Relaxed structures from a DFT study of the aqueous cleavage of the Si-N bond of Si(NH2)3-N(CH3)SiH3 (a cluster model of SiCN) by HF with H3O⁺; 3 further explicit waters, its parts already together

They can include metastable forms and fragments. Learned potentials proposed many of the starting structures.

An intermediate (1 C, 1 F, 22 H, 4 N, 4 O and 2 Si atoms, charge +1, singlet), relaxed in B3LYP-D4 in a continuum of water:
34
pbc="F F F"
C -2.738 1.6 -0.587
N -1.447 1.602 0.141
Si -1.275 2.913 1.266
Si -0.415 0.228 0.075
N 1.218 1.28 -0.276
N -0.176 -0.461 -1.632
N -1.835 -1.092 0.298
F 1.475 -2.445 -1.36
O 0.279 -0.461 1.388
O -0.359 -3.6 0.112
O 3.305 -0.803 -0.585
O 2.882 -0.223 2.031
H -3.562 1.18 0.016
H -2.669 1.029 -1.525
H -3.015 2.629 -0.866
H -2.382 2.91 2.259
H -1.312 4.218 0.556
H 0.019 2.76 1.972
H 1.103 1.946 -1.046
H 2.034 0.683 -0.506
H 0.51 -1.294 -1.587
H 0.22 0.205 -2.305
H -1.435 -2.052 0.261
H -2.607 -1.061 -0.375
H 1.505 1.834 0.537
H 2.673 -1.509 -0.908
H -2.257 -0.985 1.225
H 1.223 -0.304 1.654
H 0.376 -3.245 -0.457
H 4.118 -0.899 -1.102
H 3.215 -0.519 1.149
H -0.757 -4.316 -0.405
H -1.033 -0.82 -2.068
H 3.124 -0.928 2.651

An intermediate (1 C, 1 F, 22 H, 4 N, 4 O and 2 Si atoms, charge +1, singlet), relaxed in B3LYP-D4 in a continuum of water:
34
pbc="F F F"
C 2.61 0.311 1.347
N 1.393 0.885 0.732
Si 1.265 2.614 0.793
Si 0.255 -0.175 -0.001
N -0.302 0.429 -1.673
N -0.389 -1.585 0.689
N 1.573 -1.264 -0.945
F -2.24 -1.196 -2.393
O -1.206 0.818 0.64
O -3.41 -0.066 -0.391
O -0.226 -2.877 -2.587
O -1.388 1.024 3.233
H 3.461 0.28 0.645
H 2.425 -0.711 1.713
H 2.918 0.903 2.224
H 2.623 3.191 0.616
H 0.38 3.098 -0.292
H 0.736 3.105 2.095
H -1.082 -0.198 -2.047
H 0.433 0.449 -2.388
H -1.206 -1.582 1.291
H -3.065 -0.539 -1.207
H 2.254 -0.71 -1.475
H 1.092 -1.898 -1.615
H -0.69 1.378 -1.635
H -0.021 -2.993 -3.526
H 2.121 -1.864 -0.32
H -1.272 0.889 1.647
H -4.002 0.628 -0.719
H -2.122 0.533 0.284
H -1.041 -2.306 -2.566
H -1.085 0.218 3.683
H 0.01 -2.513 0.585
H -0.803 1.726 3.561

An intermediate (1 C, 1 F, 22 H, 4 N, 4 O and 2 Si atoms, charge +1, singlet), relaxed in B3LYP-D4 in a continuum of water:
34
pbc="F F F"
C 1.538 2.064 -1.527
N 1.646 0.609 -1.289
Si 3.165 -0.105 -1.7
Si 0.424 -0.174 -0.338
N 0.797 -1.49 0.74
N 0.685 1.066 1.21
N -0.006 -1.499 -1.746
F -1.666 0.335 3.217
O -1.132 0.373 -0.543
O -3.133 -1.509 -0.063
O -2.292 2.081 1.213
O -1.603 -1.782 2.157
H 2.109 2.657 -0.789
H 1.917 2.321 -2.529
H 0.488 2.391 -1.485
H 4.278 0.376 -0.833
H 3.052 -1.576 -1.553
H 3.526 0.236 -3.102
H 1.412 -1.317 1.535
H -2.215 1.518 2.015
H 1.655 1.045 1.54
H 0.484 2.044 0.985
H -0.779 -2.12 -1.483
H -0.299 -1.016 -2.6
H 1.023 -2.403 0.35
H -2.526 -0.796 -0.366
H 0.09 0.834 2.016
H -1.514 1.058 0.063
H -2.278 -1.76 1.425
H -3.999 -1.084 0.033
H -3.242 2.146 1.036
H 0.778 -2.106 -2.009
H -1.656 -0.642 2.749
H -0.726 -1.773 1.67

An intermediate (1 C, 1 F, 22 H, 4 N, 4 O and 2 Si atoms, charge +1, singlet), relaxed in B3LYP-D4 in a continuum of water:
34
pbc="F F F"
C -1.995 -0.419 0.7
N -0.944 -0.834 -0.284
Si -1.671 -1.631 -1.737
Si 0.488 0.524 -0.638
N 1.806 -0.921 -0.83
N 1.859 1.799 -1.259
N -0.848 1.955 -0.793
F 0.159 0.259 -2.308
O 0.826 0.784 0.927
O 0.622 -2.932 1.046
O 1.093 -0.951 2.786
O -0.387 2.716 2.123
H -1.527 0.157 1.505
H -2.763 0.197 0.214
H -2.481 -1.308 1.125
H -2.62 -2.64 -1.207
H -2.416 -0.621 -2.511
H -0.608 -2.308 -2.501
H 1.521 -1.795 -0.367
H 2.023 -1.159 -1.802
H 1.712 2.729 -0.854
H 1.898 1.918 -2.277
H -1.767 1.645 -1.12
H -0.567 2.679 -1.462
H 2.688 -0.662 -0.377
H 0.384 -0.781 3.423
H -0.987 2.428 0.112
H 0.97 -0.247 2.043
H -0.422 -1.586 0.208
H 0.006 -3.613 1.352
H 0.766 -2.317 1.817
H 0.239 3.449 2.21
H 2.799 1.527 -0.957
H 0.144 1.958 1.691
